First-principles data

- wurtzite CdS, F<sub>i</sub>, chemical potentials referenced to the elemental phases: r2SCAN+rVV10 with HSE06 band edges (remark: a lower state may be missing; not checked against measurements) formation energy with Fermi level in mid gap -2.12 eV, most stable charge with Fermi level in mid gap -1 e
- silicon vacancy on the Os/Si-terminated (110) face of OsSi in the CsCl structure, surface reconstruction not considered: r2SCAN (remark: not checked against measurements; this ideal face wouldn't be stable in equilibrium; uses lower magnetic states in which it wasn't relaxed) Vineyard attempt frequency (along [001]) 2.6 THz, magnitude of the saddle's imaginary frequency (along [001]) 3.1 THz
- dried amorphous SiO<sub>2</sub> substrate with exposed, strained silicon sites and 1.4 × 10¹⁴ free OH groups per cm², N atom (in C3H8N; bonded to 2 C, and to Si of the surface; accepting an H bond from O) of reacted Hf(NEtMe)4 (split into C6H16HfN2 (on O and Si) and 2 × C3H8N (on Si)), at a coverage of 0.69/nm²: r2SCAN on r2SCAN+rVV10 geometries (remark: one small patch, and a learned potential made the glass; the surface is metastable, as it has a lower form; other products may be lower) Bader charge of N (ground state) -1.51 e, Bader charge of N (with the core hole, counting its charge) -1.32 e, adsorbate's gain of Bader electrons with the core hole (which overstates the charge transfer) 0.17
- c-C(CC)CCCHCHCH/Ru(10-15): optB88-vdW//rev-vdW-DF2 (remark: the same calculation in rev-vdW-DF2 missed its lab check) formation energy (against CH4(g) and H2(g)) 7.98 eV
- perovskite SrTiO3 with 4 Ca for Sr in 8 formula units, one quasi-random cell, (110) film at 0% biaxial strain, space group Pm, pseudocubic axes a ≤ b: LDA (remark: the same calculation in PBEsol on the r2SCAN+rVV10 structure missed its lab check; for one orientation of the dopants) optical permittivity along a 6.14, optical permittivity along b 5.72, optical permittivity along c 6.16
- rutile SnO2 [P42/mnm], Ti on Sn's site, charge +1, spin 1/2, about C2v symmetry, nucleus: O with 2 Sn at 2.20 Å and 1 Ti at 2.21 Å, with the most spin: HSE06 principal ¹⁷O hyperfine value (smallest in size) 77.5 MHz, principal ¹⁷O hyperfine value (middle in size) 78.6 MHz, principal ¹⁷O hyperfine value (largest in size) -312 MHz, core-polarization part of the isotropic ¹⁷O hyperfine coupling 113 MHz
- SiH<sub>2</sub>Cl(a) → SiH<sub>2</sub>(a) + Cl(a) on CoSi(100)-Co/Si: harmonic transition-state theory on r2SCAN+rVV10//rev-vdW-DF2 (remark: the same calculation in rev-vdW-DF2 missed its lab check on barriers; the slab's lower magnetic state isn't used) log10 of the forward rate constant in s⁻¹ (200 °C) 11.7, log10 of the forward rate constant in s⁻¹ (300 °C) 11.9, log10 of the forward rate constant in s⁻¹ (400 °C) 12.0, log10 of the backward rate constant in s⁻¹ (300 °C, per site at unit coverages) 12.2
- h-BN [P63/mmc], Sr on B's site: HSE06 distance from the Sr atom to its nearest neighbour, N (charge +1) 2.41 Å, displacement of the Sr atom from the lattice site (charge +1) 1.40 Å, distance from the Sr atom to its nearest neighbour, N (charge 0) 2.29 Å, displacement of the Sr atom from the lattice site (charge 0) 1.23 Å, distance from the Sr atom to its nearest neighbour, N (charge -1) 2.25 Å, displacement of the Sr atom from the lattice site (charge -1) 1.19 Å
- [Cu(CN)(H<sub>2</sub>O)<sub>3</sub>]⁰(aq), roughly tetrahedral, singlet, ligand bound by 1 C; ligand, in any protonation state: cyanide: ωB97M-V/SMD//B3LYP-D4 with no outer waters intrinsic atomic orbital charge on Cu 0.68 e, intrinsic atomic orbital charge on the CN ligand -0.82 e, mean intrinsic atomic orbital charge per water ligand 0.05 e, intrinsic atomic orbital charge on the most positive H 0.426 e
- TiN(111), with a full layer of O in the places of the next N, and H on one O in three, Cl atom (bonded to Mo, and to Ti of the surface; Cl-Mo 2.61 Å, Cl-surface Ti 2.39 Å) of intact adsorbed MoOCl4, coverage 1.08 per nm²: r2SCAN ΔSCF on r2SCAN+rVV10 geometries (remark: not checked against measurements; an idealized termination; a bond of the surface opens) core-level Cl 2p3/2 binding-energy shift (relative to Cl bonded to Mo in gaseous MoOCl4, after adding the adsorbate-free surface's work function) -3.79 eV, initial-state part of the Cl 2p3/2 shift (relative to Cl bonded to Mo in gaseous MoOCl4, after adding the adsorbate-free surface's work function) -2.38 eV, final-state (screening) part of the Cl 2p3/2 shift (relative to Cl bonded to Mo in gaseous MoOCl4, after adding the adsorbate-free surface's work function) -1.41 eV
- CO adsorbed on Cl-terminated Si(100)-(2×1) with one Cl per dimer atom, associative (non-dissociative) adsorption at 0.85 nm⁻²: CCSD(T)-corrected RPA+rSE//r2SCAN+rVV10 (remark: not checked against measurements) adsorption energy (negative if bound) -0.10 eV
- wurtzite AlN with Sc on 8.33% of the cation sites, (0001) film at 0% biaxial strain, one quasi-random Al44Sc4N48 cell: PBEsol (remark: not checked against measurements) static permittivity perpendicular to c (at fixed strain) 8.70, static permittivity along c (at fixed strain) 10.67
- antipolar orthorhombic (Pbca) Hf0.5Zr0.5O2 with La on 6.25% of the cation sites and compensating vacancies on 1.56% of the O sites, stress-free, one quasi-random Hf15Zr15La2O63 cell: HSE06 on r2SCAN+rVV10 geometries (remark: not checked against measurements) highest filled level relative to the polar Pca21 phase's (aligned at the anions) -0.03 eV, lowest empty level relative to the polar Pca21 phase's (aligned at the anions) 0.08 eV
- N atom transfer from adsorbed CCN to the Al-terminated Al<sub>3</sub>Ti(110) surface, leaving C2*: RPBE//rev-vdW-DF2 activation barrier from the adsorbed reactant 1.79 eV
- gas-phase reaction PH2(NEt2) → PH + HNEt2: PBE0-D3(BJ) magnitude of the transition state's imaginary frequency 1519 cm-1, P-H distance in the transition state (breaking bond) 1.570 Å, P-N distance in the transition state (breaking bond) 1.900 Å, N-H distance in the transition state (forming bond) 1.319 Å
- amorphous In-Ga-O with In:Ga = 3:1, O atom (bonded to 4 In; to 3 In without the defect; 2.47 Å from the defect) at interstitial H (charge -1; as H on metal; nearest metals In at 1.8 Å, In at 2.0 Å, Ga at 2.4 Å, In at 2.9 Å and In at 3.5 Å): HSE06 on r2SCAN geometries (remark: such values missed their lab check; a learned potential made the glass; usually not the lowest form at this charge; includes a lasting rearrangement of the glass) quadrupole coupling C_Q of ¹⁷O 3.61 MHz
- Si dangling bond (backed by two Si and one O) with added F near the interface of HfO2/SiO2 on Si(001) (model 2), bottom interface Si(001)/SiO<sub>2</sub>, no. 4, 0.6 Å on the Si side: HSE06 (remark: one site in one model; the site was built around H, so may be tight; a lower structure may be missing; not checked against measurements) passivation reaction energy (negative if exothermic) exchanging atoms with F2 molecules (Fermi level at mid-gap of Si) -5.41 eV, passivation reaction energy (negative if exothermic) from HF, releasing 1/2 H2 (Fermi level at mid-gap of Si) -2.50 eV
- clean molybdenum (110) surface, MoO2Cl2 adsorbed on a full inhibitor layer of bis(dimethylamino)dimethylsilane (bound by SiMe2(NMe2)2 → SiC6H17N2* + ½ H2; 2.0 per nm²), A = 1.54 nm² per cell: transition-state theory on r2SCAN+rVV10 (remark: not checked against measurements; the adsorbed precursor is ionized, so this holds only at about one per cell; with estimated vibrations) Arrhenius activation energy of molecular desorption (400 °C) 1.30 eV, log10 of the prefactor of molecular desorption in s⁻¹ (400 °C) 16.4, log10 of the rate constant of molecular desorption in s⁻¹ (250 °C) 3.8, log10 of the rate constant of molecular desorption in s⁻¹ (400 °C) 6.7, log10 of the rate constant of molecular desorption in s⁻¹ (550 °C) 8.4
- Si dangling bond (backed by three Si) near the interface of SiO2 on Si(001) under 1.5% biaxial tension, located in Si, interface 2 at a distance of 0.9 Å: r2SCAN (remark: one site in one model; shallow levels aren't counted) stable charge across the gap of Si 0.00 e
- TaN(10-11) surface reaction N<sub>2</sub>H<sub>4</sub>* → NH<sub>2</sub>NH* + H* (ε phase, N-terminated slab): optB88-vdW//rev-vdW-DF2 (remark: not checked against measurements) reaction energy (each species adsorbed separately) -1.49 eV
- breaking of the Ge-O bond in GeH<sub>3</sub>-OH with HF<sub>2</sub>⁻ as the aqueous etching species, 3 additional explicit water molecules, 1 M etchant, associative pathway, not the lowest path found: r2SCAN-D4/SMD//B3LYP-D4 (remark: this method missed its lab check; rough, as a constrained structure stands in for a saddle) Gibbs energy barrier at 25 °C (largest rise from the reactants or any minimum reached first) 64.0 kJ/mol
- hcp Zn, r2SCAN-optimized geometry: HSE06 product ρλ of resistivity and mean free path (constant mean free path, along a) 10.5 ×10⁻¹⁶ Ω m², product ρλ of resistivity and mean free path (constant mean free path, along c) 7.83 ×10⁻¹⁶ Ω m², product ρλ of resistivity and mean free path (constant mean free path, from the conductivity's mean over directions) 9.45 ×10⁻¹⁶ Ω m²
- amorphous In-Ga-Zn-O (In:Ga:Zn = 1:1:2), O atom (bonded to 3 In and 1 Zn; 2.14 Å from the defect) at an O vacancy (charge +2; the missing O was bonded to 3 In and 1 Zn; nearest metals In at 2.1 Å, In at 2.2 Å, Zn at 2.4 Å, In at 2.8 Å and Zn at 3.5 Å): r2SCAN (remark: not checked against measurements; a learned potential made the glass; includes a lasting rearrangement of the glass; without the cell's charged background, about 0.2 eV higher per unit of positive charge; with the core hole its sign may differ) initial-state O 1s binding-energy shift (relative to its element's mean in the defect-free film) 0.39 eV, initial-state O 1s binding-energy shift (relative to the same atom without the defect) 0.07 eV
- the gas-phase reaction AlH2(OMe) → AlH + MeOH: transition-state theory on CCSD(T)//PBE0-D3(BJ) (remark: not checked against measurements) log10 of the high-pressure rate constant in s⁻¹ (200 °C) -19.3, log10 of the high-pressure rate constant in s⁻¹ (300 °C) -13.5, log10 of the high-pressure rate constant in s⁻¹ (400 °C) -9.5
- the reaction Mo(NH3)* → Mo* + NH3* on Mo/N-terminated β-Mo2N(001): optB88-vdW//rev-vdW-DF2 (remark: the same calculation in rev-vdW-DF2 missed its lab check) activation barrier from the adsorbed reactant 0.75 eV
- Si<sub>2</sub>ON<sub>2</sub> [Cmc2<sub>1</sub>], Pt<sub>Si</sub>: r2SCAN Bader charge of the Pt atom (defect charge +2) 1.46 e, Bader charge of the Pt atom (defect charge +1) 1.34 e, Bader charge of the Pt atom (defect charge 0) 1.21 e, Bader charge of the Pt atom (defect charge -1) 0.98 e, Bader charge of the Pt atom (defect charge -3) 0.12 e, Bader charge of the Pt atom (defect charge -4) -0.29 e
- monoclinic (P21/c) ZrO2 with Lu on 6.25% of the cation sites and Ta on 6.25% of the cation sites, stress-free, one quasi-random Zr28Lu2Ta2O64 cell: r2SCAN+rVV10 (remark: not checked against measurements) energy relative to the polar Pca21 phase -31.3 meV per formula unit
- gas-phase dissociation ZnEt2(thf)⁺ → ZnEt2⁺ + THF, thf: tetrahydrofuran: ωB97M-V//ωB97X-D3(BJ) (remark: not checked against measurements) dissociation energy at 0 K 1.36 eV
- adsorbate-free GaAs(001)-β2(2×4), reaction In(CH3)3(g) → In(CH3)2* + CH3* (dissociative adsorption) at the two atoms of one dimer (bare As and bare As), at a top dimer, A<sub>cell</sub> = 2.55 nm²: transition-state theory on RPBE//r2SCAN+rVV10 (remark: r2SCAN+rVV10 missed its lab check on barriers) log10 of the rate of crossing the barrier in s⁻¹ (from the gas at 1 Torr, per free site, 400 °C) -10.6, log10 of the rate of crossing the barrier in s⁻¹ (from the gas at 1 Torr, per free site, 550 °C) -8.5, log10 of the rate of crossing the barrier in s⁻¹ (from the gas at 1 Torr, per free site, 700 °C) -7.0
- clean tungsten (110) surface, benzenethiol adsorbed, 10 Pa gas pressure, 1.13 nm² cell: transition-state theory on optB88-vdW//r2SCAN+rVV10 (remark: not checked against measurements) log10 of the equilibrium fractional coverage by the intact molecule, ignoring reactions (250 °C) 0.0
- AlSb [F-43m], (111) CTB, rotation twin, with 10×10²⁰ mobile holes per cubic centimetre: r2SCAN (remark: not checked against measurements) fault energy 12.2 mJ/m²
- antipolar orthorhombic (Pbca) HfO2, clamped to the polar phase's (101) plane at 0% biaxial strain, in its own lowest orientation: r2SCAN+rVV10 volume per cation site 33.00 Å³, mean in-plane stress (positive if tensile) 1.3 GPa